DFT results

## one Ni atom on free-standing pristine graphene, at 6% biaxial tension, adsorbed state, relaxed
r2SCAN+rVV10 results
Bader charge of Ni: 0.53 e
Hirshfeld moment of Ni: 0.00 μB
net spin moment: 0 μB
shortest Ni-C distance: 2.08 Å

## free-standing (011) slab of monoclinic (P21/c) ZrO₂ with 8 cation layers, each surface carrying 4 added H₂O per 38 Å²
r2SCAN+rVV10 results
remark: not checked against measurements
effective coordination number in cation layer 1 (counted from the surface, mean of both faces): 6.6
effective coordination number in cation layer 2 (counted from the surface, mean of both faces): 6.7
effective coordination number in cation layer 3 (counted from the surface, mean of both faces): 6.7
effective coordination number in cation layer 4 (counted from the surface, mean of both faces): 6.7

## zinc-blende GaAs, Ga vacancy (V_Ga), charge -2, spin 1/2, about C3v symmetry, nucleus: As with 3 Ga at 2.43 to 2.44 Å, 3.7 Å from the atom with the most spin, mean of 3 alike
PBEsol on HSE06 geometries results
remark: sensitive to the k-mesh; the isotropic part lacks core polarization; in a test radical the isotropic part was over 25% off the all-electron value
isotropic ⁷⁵As hyperfine coupling a: 53.3 MHz
axial ⁷⁵As hyperfine coupling b (A∥ = a + 2b): 10.1 MHz

## a-In–Ga–Zn–O with cation ratio In:Ga:Zn = 1:1:2, O atom (bonded to 1 Ga and 3 Zn; 3.32 Å from the defect) at an O vacancy (charge +2; the missing O was bonded to 2 In and 2 Zn; nearest metals Zn at 1.7 Å, In at 2.6 Å, Ga at 3.0 Å, Zn at 3.1 Å and Zn at 3.2 Å)
r2SCAN results
remark: such values missed their lab check; a learned potential made the glass; includes a lasting rearrangement of the glass
quadrupole coupling C_Q of ¹⁷O: 3.13 MHz
field-gradient asymmetry η: 0.76

## Hf₀.₅Zr₀.₅O₂:Sr (Pca2₁, 6.25% cation-site substitution, 3.12% of O sites vacant for charge balance), (001) film, -2% biaxial strain, one Hf₁₅Zr₁₅Sr₂O₆₂ SQS
r2SCAN+rVV10 results
remark: not checked against measurements
lattice constant a: 5.169 Å
lattice constant b: 4.945 Å
lattice constant c: 5.183 Å

## gas-phase reaction [Hf(SiH3)4]2 → 2 Hf(SiH3)4
a collision-limit estimate on CCSD(T)//PBE0-D3(BJ) results
remark: not checked against measurements
log10 of an upper bound on the high-pressure rate constant in s⁻¹ (200 °C): -24.3
log10 of an upper bound on the high-pressure rate constant in s⁻¹ (300 °C): -15.7
log10 of an upper bound on the high-pressure rate constant in s⁻¹ (400 °C): -9.6

## monoclinic HfO₂ in P2₁/c, N substitutional on O (N_O), O site surrounded by 3 Hf atoms averaging 2.08 Å away, m_tot(q = +2) = 1 μB, m_tot(q = +1) = 0 μB, q = +1 not in its ground-state configuration
HSE06 results
remark: it has rearranged away from the named sites; one charge is never the lowest (negative U)
mass-weighted displacement ΔQ between the charge states (+2/+1): 4.83 amu^½ Å
largest displacement of an atom between the charge states (+2/+1): 0.45 Å

## clean Mo(110) surface, etch step Cl2(g) → 2 Cl (each on 3 Mo) (Cl2 breaking its Cl-Cl bond), lateral cell area of 1.12 nm²
r2SCAN+rVV10 results
remark: not checked against measurements; no saddle was found
activation barrier (from the start of the path): 0.00 eV

## Re in P63/mmc, Mo migration by the vacancy mechanism, on Re's site, paired with a vacancy of Re
PBEsol on r2SCAN geometries results
remark: not checked against measurements
migration barrier (within the (001) plane): 1.72 eV
upper bound on the migration barrier (in all three dimensions): 1.79 eV
top of the highest hop in which the guest moves (above the lowest guest-vacancy pair): 0.91 eV
solute-vacancy binding energy (positive if they attract): 0.12 eV

## hcp Ca in P63/mmc, r2SCAN structure
HSE06 results
mean Fermi velocity: 6.47 ×10⁵ m/s

## gaseous Cu(OH)2, name: dihydroxocopper
binary-encounter-Bethe (BEB) theory on Hartree-Fock orbitals with an ωB97M-V threshold results
remark: not checked against measurements; its ionization threshold is unsure; Hartree-Fock's electronic state may differ from DFT's
peak total electron-impact ionization cross section: 6.47 Å²
electron energy at the peak of the ionization cross section: 104 eV

## a-Ga-Zn-O (Ga:Zn = 1:2) containing an H_i defect, charge state +1, H forms a hydroxyl on an O with two Zn neighbours (1.93, 2.01 Å), nearest other O 2.01 Å from H
r2SCAN results
remark: a learned potential made the glass; this method's wavenumbers just missed their lab check
harmonic O-H stretch wavenumber: 3631 cm-1
O-H bond length: 0.970 Å
Bader charge of H: 0.60 e